LiNbO3-type LiReO$_3$(11$\bar{2}$0), d$_{slab}$ = 7.6 Å | AM05 | WF 4.17 eV
intermetallic MoPt$_6$Pd (space group P4/mmm), neutral Mo vacancy defect (VMo), 32 atoms/cell | HSE03 | electronic density of states near the Fermi level (within about 0.4 eV) 0.838 states/eV per atom
Y5N (space group R-3m), (11-20) surface, 6.9 Å film | DFT-r2SCAN | electronic density of states near the Fermi level (within about 0.2 eV) 1.397 states/eV per atom
TiTa3W2N6 (space group P3m1), P substituting for N (site 4 of 6), 16.7% P | PBEsol+DMFT | max. long-lived d moment (PM state) 0.236 μ_B | largest equal-time local magnetic moment of any d shell 1.389 μ_B
Cd$_2$Zn$_5$S$_6$Te (space group R3m), neutral Zn vacancy defect (VZn) (site 2 of 5), 42 atoms/cell | DFT (LDA) | net spin magnetization integrated over the cell 0.000 μ_B | maximum local spin moment 0.000 μ_B
orthorhombic Pt$_3$Si(100), d$_{slab}$ = 8.3 Å | DFT-r2SCAN | mean nearest-neighbor separation 2.352 Å | distance between the top and bottom atomic planes of the slab 7.187 Å | closest atom–atom distance 2.273 Å
intermetallic Ca$_4$Ag$_2$ZnGa (space group R$\bar{3}$m) | r2SCAN+D3(BJ)+SOC (remark: doubtful: it includes the strain energy of another functional's geometry) | enthalpy of formation -0.32 eV/atom
stannite Cu$_2$HgGeS$_4$ (space group I$\bar{4}$2m), Hg-site Si (SiHg), 1/4 substitution | DFT-r2SCAN (remark: doubtful: the moment doesn't fit the electron count, so bands are partly filled on this k-mesh) | net spin magnetization integrated over the cell 0.667 μ_B | maximum local spin moment 0.064 μ_B
Sb$_2$SSe$_2$ (space group R$\bar{3}$m) | PET-OMat-S+D3(BJ) (machine-learned potential) | bulk modulus B 37 GPa
MgRh2Ni (space group I-4m2), (100) surface, 3.7 Å film | DFT-HSE06 | computed energy band gap 0.00 eV
Fr$_6$H$_2$Br$_3$F (space group Cm) | DFT-PBEsol | conduction-band effective mass 0.40 m_0
ordered Ba$_{0.5}$Sr$_{0.25}$Ca$_{0.25}$S (space group P2/m), S-site P (PS) (next to 3 Ba, 1 Ca and 2 Sr), 1/16 substitution | PBEsol+D3 | net spin magnetization integrated over the cell 1 μ_B | maximum local spin moment 0.600 μ_B
Zr2MoB6 (space group P6/mmm), (10-10) surface, 13.9 Å film | DFT-r2SCAN | mean nearest-neighbor separation 1.991 Å | distance between the top and bottom atomic planes of the slab 12.52 Å | closest atom–atom distance 1.664 Å
Sc$_5$AsTe$_5$ (space group C2/m) | DFT-r2SCAN | electronic density of states near the Fermi level (within about 0.4 eV) 0.389 states/eV per atom
ordered Cr$_2$In$_{0.5}$Al$_{0.5}$C (space group P$\bar{6}$m2), neutral Cr vacancy defect (VCr) (site 2 of 2), 32 atoms/cell | DFT-r2SCAN (remark: doubtful) | electronic density of states near the Fermi level (within about 0.4 eV) 0.489 states/eV per atom | spin polarization near E$_F$ 27.04 % | net spin magnetization integrated over the cell 13.27 μ_B | maximum local spin moment 2.063 μ_B
Mo2GaC MAX phase (space group P63/mmc), Ru substituting for Mo, 1 in 16 | DFT-r2SCAN | ΔE$_{sub}$ 0.72 eV
intermetallic Sr$_2$LaCu$_9$ (space group C2/m) | DFT-r2SCAN | a-axis lattice constant 9.181 Å | cell length b 5.301 Å | unit-cell edge length c 9.035 Å
HgSe (space group Pmmn), (001) surface, 12.8 Å film | DFT-PBEsol | mean nearest-neighbor separation 2.585 Å | distance between the top and bottom atomic planes of the slab 9.304 Å | closest atom–atom distance 2.452 Å
ordered TaW$_{0.5}$Mo$_{0.5}$N$_2$ (space group P3m1), N-site P (PN) (next to 6 Ta), 1/16 substitution | SOGGA (remark: doubtful: it includes the strain energy of another functional's geometry) | ΔE$_{sub}$ 3.39 eV
rubidium sodium chromium chloride Rb$_2$NaCrCl$_6$ (space group Fm$\bar{3}$m), Cr-site Zn (ZnCr), 1/4 substitution | DFT-PBEsol | a-axis lattice constant 10.09 Å | mean distance between the dopant and its 6 nearest neighbours 2.438 Å | atomic volume change ΔΩ/Ω$_0$ 1.095 %
SnGeSb$_3$O$_{10}$ (space group C2) | DFT-r2SCAN | enthalpy of formation -1.49 eV/atom
La3Sb (space group Pm-3m) | vdW-DF3-opt1 | computed energy band gap 0.00 eV
calcium silver fluoride CaAg$_5$F$_8$ (space group I$\bar{4}$), Ag-site Cu (CuAg) (4-fold site), 1/10 substitution | MGGAC (remark: doubtful: the run may have ended in a false, metastable or unconverged electronic or spin state) | net spin magnetization integrated over the cell 0.003 μ_B | maximum local spin moment 0.008 μ_B
La2Zn5Al3 (space group P-4m2), neutral La vacancy, 40-atom cell, from the pure elements | DFT (LDA) (remark: doubtful: it includes the strain energy of another functional's geometry) | formation energy 4.25 eV